Computed values

Q: What does PET-OMat-S (machine-learned potential) give for the (101) surface of PrZnSbO (P4/nmm) (3.7 Å film)?
A: The surface energy per unit area is 0.51 J m-2.

Q: What does r2SCAN+rVV10 give for the (11-20) surface plane of potassium hexafluoroiridate(V) (No. 166) (film 11.4 angstroms in thickness)?
A: The surface energy per unit area is 0.20 J m-2.

Q: What does LDA give for a (110)-oriented MnCoCdSi surface (No. 99) (film 7.8 angstroms in thickness) (remark: doubtful: it includes the strain energy of another functional's geometry)?
A: The surface energy per unit area is 1.90 J m-2.

Q: What does TM give for the (100) surface of Ta2InSe2S2 (Imm2) (8.5 Å film) (remark: doubtful: it includes the strain energy of another functional's geometry)?
A: The surface energy per unit area is 1.11 J m-2.

Q: What does PET-OMat-S (machine-learned potential) give for a (010)-oriented Sc3RhGaAl2Sn2 surface (No. 38) (film 6.0 angstroms in thickness)?
A: The surface energy per unit area is 0.99 J m-2.

Q: What does r2SCAN give for a (101)-oriented Hf2PdH2 surface (No. 139) (film 6.1 angstroms in thickness)?
A: The surface energy per unit area is 1.96 J m-2.

Q: What does LDA+U give for the (001) surface of Ti2GeO6 (P42/mnm) (13.2 Å film) (remark: doubtful: it includes the strain energy of another functional's geometry)?
A: The surface energy per unit area is 2.43 J m-2.

Q: What does PBEsol give for a (11-20)-oriented ZrHgS2 surface (No. 166) (film 7.2 angstroms in thickness)?
A: The surface energy per unit area is 0.64 J m-2.

Q: What does PBEsol give for a (10-10)-oriented La3Pd2CuIn3 surface (No. 189) (film 13.2 angstroms in thickness)?
A: The surface energy per unit area is 1.22 J m-2.

Q: What does BEEF-vdW give for a (100)-oriented SrZn2InGa surface (No. 107) (film 8.8 angstroms in thickness) (remark: doubtful: it includes the strain energy of another functional's geometry)?
A: The surface energy per unit area is 0.74 J m-2.

Task: estimate the vdW-DF-C09 result for a (100)-oriented VIr5 surface (No. 65) (film 7.6 angstroms in thickness) (remark: doubtful: it includes the strain energy of another functional's geometry).
Answer: surface energy per unit area 3.99 J m-2

Task: estimate the PET-OMat-S (machine-learned potential) result for a (010)-oriented Sc3GeTe2 surface (No. 15) (film 18.1 angstroms in thickness).
Answer: surface energy per unit area 1.20 J m-2

Task: estimate the rev-vdW-DF2 result for the (001) surface of Pb2PdCl6 (P21/c) (16.1 Å film) (remark: doubtful: it includes the strain energy of another functional's geometry).
Answer: surface energy per unit area 0.27 J m-2

Q: What does PBEsol give for a (110)-oriented TaMnCo2 surface (No. 225) (film 8.3 angstroms in thickness)?
A: The surface energy per unit area is 2.53 J m-2.

Task: estimate the HISS result for the (11-20) surface of InAu2Sb (R-3m) (6.3 Å film) (remark: doubtful: it includes the strain energy of another functional's geometry).
Answer: surface energy per unit area 0.67 J m-2

Q: What does r2SCAN give for the (11-20) surface of CaAuAs (P-6m2) (19.5 Å film)?
A: The surface energy per unit area is 0.84 J m-2.

Q: What does r2SCAN give for a (111)-oriented Mn3Rh surface (No. 221) (film 6.2 angstroms in thickness) (remark: doubtful: it includes the strain energy of another functional's geometry)?
A: The surface energy per unit area is 1.44 J m-2.

Task: estimate the PBEsol result for a (10-10)-oriented Ti3TaNb2Ru6 surface (No. 164) (film 7.6 angstroms in thickness).
Answer: surface energy per unit area 2.67 J m-2

Task: estimate the PBEsol result for a (010)-oriented Ru3Co2Ni2 surface (No. 8) (film 6.4 angstroms in thickness).
Answer: surface energy per unit area 2.99 J m-2

Q: What does HSE06 give for a (11-20)-oriented Ba2Zn2SiSn surface (No. 187) (film 4.5 angstroms in thickness) (remark: doubtful: it includes the strain energy of another functional's geometry)?
A: The surface energy per unit area is 0.63 J m-2.

Q: What does HSE06 give for a (100)-oriented NiAgCu2 surface (No. 139) (film 7.5 angstroms in thickness) (remark: doubtful: it includes the strain energy of another functional's geometry)?
A: The surface energy per unit area is 1.31 J m-2.

Task: estimate the revTPSS result for a (100)-oriented LiMgBN2 surface (No. 119) (film 15.1 angstroms in thickness) (remark: doubtful: it includes the strain energy of another functional's geometry).
Answer: surface energy per unit area 0.69 J m-2

Task: estimate the PBEsol result for a (001)-oriented aluminum phosphide surface (No. 136) (film 7.8 angstroms in thickness).
Answer: surface energy per unit area 0.91 J m-2

Task: estimate the PBEsol+D3(BJ) result for a (100)-oriented Cs2TeCl4Br2 surface (No. 139) (film 7.5 angstroms in thickness) (remark: doubtful: it includes the strain energy of another functional's geometry).
Answer: surface energy per unit area 0.21 J m-2

Q: What does HSE06 give for the (110) surface of Sc2InAlN4 (P4/mmm) (11.1 Å film)?
A: The surface energy per unit area is 0.96 J m-2.

Q: What does PBEsol give for the (11-20) surface of CsScMnBr6 (P312) (3.4 Å film)?
A: The surface energy per unit area is 0.13 J m-2.

Task: estimate the HSE06 result for a (010)-oriented ScInAl2N4 surface (No. 12) (film 4.6 angstroms in thickness) (remark: doubtful: it includes the strain energy of another functional's geometry).
Answer: surface energy per unit area 2.81 J m-2

Task: estimate the PBEsol result for the (11-20) surface of RbGeVCl6 (P312) (9.8 Å film).
Answer: surface energy per unit area 0.17 J m-2

Q: What does PET-OMat-S (machine-learned potential) give for a (001)-oriented TiPt2Zn2 surface (No. 12) (film 4.4 angstroms in thickness)?
A: The surface energy per unit area is 1.25 J m-2.

Q: What does mBEEF give for a (110)-oriented Ni4Si surface (No. 87) (film 3.8 angstroms in thickness) (remark: doubtful: it includes the strain energy of another functional's geometry)?
A: The surface energy per unit area is 2.51 J m-2.

Q: What does HSE06 give for the (001) surface of BaNiSn (P213) (3.4 Å film) (remark: doubtful: it includes the strain energy of another functional's geometry)?
A: The surface energy per unit area is 0.75 J m-2.

Task: estimate the EAM (force field) result for the (101) surface of Zr3Fe2Au (P4/mmm) (8.9 Å film).
Answer: surface energy per unit area 1.98 J m-2